When the reaction O-InEt2* + NH3 → O-InEt(NH2)* + C2H6 (co-reactant's ligand exchange; following O-H* + InEt3 → O-InEt2* + C2H6; the grafted In is bonded to one O and one OH of the surface) on α-cristobalite SiO2(101) slab with 4.9 single Si–OH groups per square nanometer of surface (1.63 nm² cell) is calculated with r²SCAN+rVV10, the vacuum-referenced highest occupied level of the unreacted slab is -5.93 eV, the energy of the slab's lowest unoccupied state relative to the vacuum level before reaction is -1.36 eV and the outward dipole change Δμ per cell (TS − initial surface) is 0.53 e Å.